Cs interstitial in hydrogenated amorphous silicon nitride (a-SiN:H, 20 at.% H), charge +1, mean over cells
functional: HSE06 on r²SCAN geometries
remark: not checked against measurements; the glass is a bond-switching model; the guest binds to a flaw of the glass in some cells
barrier to migrate 10 Å from its lowest site: 4.91 eV

interstitial Co atom in fluorinated silicate glass (SiOF) containing 7% F, charge +1, mean over cells
functional: r²SCAN+rVV10 on r²SCAN geometries
remark: not checked against measurements; the glass is a bond-switching model
barrier to migrate 10 Å from its lowest site: 0.55 eV

an extra Al atom in amorphous SiO2 of ordinary density, built by bond switching, charge +1, mean over cells
functional: r²SCAN+rVV10 on r²SCAN geometries
remark: not checked against measurements; the glass is a bond-switching model; a lower path may be missing
barrier to migrate 10 Å from its lowest site: 1.99 eV

Na_i in amorphous Zn₂SiO₄, charge +1, mean over cells
functional: r²SCAN+rVV10 on r²SCAN geometries
remark: not checked against measurements; a learned potential made the glass; may be too low, as a lower state was found
barrier to migrate 10 Å from its lowest site: 1.94 eV

sp²-bonded amorphous BN with a single Cu interstitial, charge +1, mean over cells
functional: r2SCAN meta-GGA
remark: not checked against measurements; the glass is a bond-switching model; the guest binds to a flaw of the glass in some cells; may be too low, as a lower state was found
barrier to migrate 10 Å from its lowest site: 1.97 eV

interstitial Ga in organosilicate glass (SiCOH), CH3/Si = 1/3, charge +1, mean over cells
functional: r2SCAN meta-GGA
remark: not checked against measurements; the glass is a bond-switching model
barrier to migrate 10 Å from its lowest site: 0.51 eV

an extra Al atom in amorphous La2Si2O7, charge +1, mean over cells
functional: DD-PBE0 on r²SCAN geometries
remark: not checked against measurements; a learned potential made the glass; a saddle is unconfirmed; a lower path may be missing
barrier to migrate 10 Å from its lowest site: 3.85 eV

interstitial Co solute atom in hydrogenated amorphous silicon carbonitride SiCN:H (39% H), charge +1, mean over cells
functional: HSE06 on r²SCAN geometries
remark: not checked against measurements; the glass is a bond-switching model
barrier to migrate 10 Å from its lowest site: 1.58 eV

interstitial Sr in organosilicate glass (SiCOH) with a methyl-to-Si ratio of 1, charge +2, mean over cells
functional: HSE06 on r²SCAN geometries
remark: not checked against measurements; the glass is a bond-switching model; a saddle is unconfirmed
barrier to migrate 10 Å from its lowest site: 1.61 eV

an extra Ru atom in organosilicate glass (SiCOH) with CH2 as a quarter of its bridges, charge 0, mean over cells
functional: PBEsol on r²SCAN geometries
remark: not checked against measurements; the glass is a bond-switching model
barrier to migrate 10 Å from its lowest site: 1.83 eV

Rb_i in amorphous Si₃N₄, charge +1, mean over cells
functional: r²SCAN+rVV10 on r²SCAN geometries
remark: not checked against measurements; a learned potential made the glass; the guest binds to a flaw of the glass in some cells; a lower path may be missing
barrier to migrate 10 Å from its lowest site: 7.03 eV

additional sodium atom in an a-C:H matrix with 36 atomic percent hydrogen, charge +1, mean over cells
functional: PBEsol on r²SCAN geometries
remark: not checked against measurements; the glass is a bond-switching model
barrier to migrate 10 Å from its lowest site: 0.83 eV